First-principles data

* amorphous SiO2 with 4.1 OH/nm², reaction O-[C5H13O2Si]* + Hf(NMe2)4 → O-Hf(NMe2)3* + [C5H13O2Si]NMe2 (Hf(NMe2)4 = tetrakis(dimethylamido)hafnium) at a full inhibitor layer of trimethoxy(propyl)silane (bound by Si(nPr)(OMe)3 + H* → SiC5H13O2* + CH4O; 2.8 per nm²), lateral cell area 1.45 nm², under 10 Pa of gas: transition-state theory on optB88-vdW//r²SCAN+rVV10 (remark: not checked against measurements; one patch of a glass that a learned potential made; the slab has a lower form; with estimated vibrations) log10 of the net rate per site in s⁻¹, ignoring competing reactions (150 °C) -30.0, log10 of the net rate per site in s⁻¹, ignoring competing reactions (250 °C) -25.3, log10 of the net rate per site in s⁻¹, ignoring competing reactions (350 °C) -22.1
* amorphous InGaZnO4 of low density (5.24 g/cm³), Zn atom (bonded to 4 O; 3.60 Å from the defect) at interstitial H (charge +1; as a hydroxyl; nearest metals Zn at 2.4 Å, In at 2.5 Å, In at 2.7 Å, In at 2.7 Å and Zn at 3.6 Å): HSE06 on r²SCAN geometries (remark: such values missed their lab check; a learned potential made the glass) quadrupole coupling C_Q of ⁶⁷Zn -23.1 MHz